According to r²SCAN ΔSCF on r²SCAN+rVV10 geometries, a C atom (in C7H18NSi, which has no bond to the surface; bonded to 2 H and 2 C; one of 2 alike) of reacted trimethyl(pyrrolidino)silane (turned into C7H18NSi (with H from the slab, with no bond to the surface)) on a-SiO2 with OH coverage of 4.1 nm⁻² (at a coverage of 0.69/nm²) (remark: not checked against measurements; one small patch, and a learned potential made the glass; the surface is metastable, as it has a lower form; other products may be lower) has a core-level C 1s binding-energy shift (relative to C bonded to 2 H and 2 C in gaseous SiMe3(NC4H8)) of 0.20 eV, an initial-state part of the C 1s shift (relative to C bonded to 2 H and 2 C in gaseous SiMe3(NC4H8)) of 0.97 eV and a final-state (screening) part of the C 1s shift (relative to C bonded to 2 H and 2 C in gaseous SiMe3(NC4H8)) of -0.77 eV.

According to PBEsol ΔSCF on r²SCAN+rVV10 geometries, a C atom (bonded to H, N and 2 C; C-N 1.48 Å, C-C 1.52 to 1.53 Å) of intact adsorbed SiH3(NiPr2) on bare Ru(0001) (coverage 0.99 per nm²) (remark: not checked against measurements; at best metastable, as a reacted form is lower) has a core-level C 1s binding-energy shift (relative to C bonded to H, N and 2 C in gaseous SiH3(NiPr2), after adding the adsorbate-free surface's work function) of -0.95 eV.

At the PBEsol ΔSCF on r²SCAN+rVV10 geometries level, a C atom (bonded to H, 2 C and Zr; one of 5 alike) of intact adsorbed ZrCp(NMe2)3 on (-111)-oriented monoclinic HfO2 after surface hydroxylation (2.3 × 10¹⁴ terminal and 2.3 × 10¹⁴ bridging OH groups/cm²) (at a coverage of 0.76/nm²) (remark: not checked against measurements) shows a core-level C 1s binding-energy shift (relative to C bonded to H, 2 C and Zr in gaseous ZrCp(NMe2)3) of 0.14 eV.

At the RPBE ΔSCF on r²SCAN+rVV10 geometries level, a C atom (bonded to 3 H and O; C-O 1.40 Å; one of 2 alike) of intact adsorbed Hf(OMe)4 on Mo(110)-(2×1)-O (θ = 1/2, 3-fold hollow sites) (at a coverage of 0.89/nm²) (remark: not checked against measurements; the hole is probably overscreened in this small cell) shows a core-level C 1s binding-energy shift (relative to C bonded to 3 H and O in gaseous Hf(OMe)4, after adding the adsorbate-free surface's work function) of -0.43 eV.